First-principles data

Q: What does r2SCAN give for Mn3N [P6322]?
A: The density is 6.25 g/cm³, the energy above competing phases is 45 meV/atom, the cohesive energy is 3.95 eV/atom and the states at Fermi level is 0.46 per eV per atom.

Task: estimate the r²SCAN+rVV10 result for Mg3WN4 [Pmn21].
Answer: density 5.09 g/cm³, energy above competing phases -130 meV/atom and cohesive energy 5.23 eV/atom

Q: What does r2SCAN give for Ca6SiO8 [Fm-3m]?
A: The density is 3.25 g/cm³, the energy above competing phases is 158 meV/atom and the cohesive energy is 5.77 eV/atom.

Q: What does r²SCANh give for Sn3Te4 [R-3m]?
A: The density is 6.30 g/cm³ and the energy above competing phases is 2 meV/atom.

Q: What does r2SCAN give for ordered Hf0.5Ti0.5B2 [P6/mmm]?
A: The density is 8.11 g/cm³, the energy above competing phases is 12 meV/atom, the cohesive energy is 7.05 eV/atom and the states at Fermi level is 0.11 per eV per atom.

Q: What does r2SCAN give for ReTa8Ga7F48 [P1]?
A: The density is 4.61 g/cm³ and the cohesive energy is 5.05 eV/atom.

Task: estimate the r2SCAN result for SrCrHO2 [P4/mmm].
Answer: density 5.23 g/cm³, energy above competing phases -53 meV/atom and cohesive energy 4.80 eV/atom

Task: estimate the r²SCAN+rVV10 result for ordered HgTe0.75S0.25 [P-4m2].
Answer: density 7.82 g/cm³, energy above competing phases 30 meV/atom, cohesive energy 1.85 eV/atom and states at Fermi level 0.01 per eV per atom

Task: estimate the r2SCAN result for Pd [Fm-3m] (no spin).
Answer: density 11.84 g/cm³, cohesive energy 4.09 eV/atom and states at Fermi level 2.314 per eV per atom
As measured, Pd (cubic, Fm-3m) has a density of 12.02 g/cm³ (293 K). As measured, Pd (fcc, Fm-3m) has a cohesive energy of 3.89 eV per atom.

Task: estimate the r²SCAN+rVV10 result for LaZn3In [I4mm].
Answer: density 7.15 g/cm³, energy above competing phases 27 meV/atom, cohesive energy 2.80 eV/atom and states at Fermi level 0.38 per eV per atom

Task: estimate the OFR2 result for PtV6Ge [Pm-3].
Answer: density 8.92 g/cm³ and states at Fermi level 1.46 per eV per atom

Task: estimate the r²SCAN+rVV10 result for VPa2S6 [P21/c].
Answer: density 6.49 g/cm³, energy above competing phases -29 meV/atom and cohesive energy 5.85 eV/atom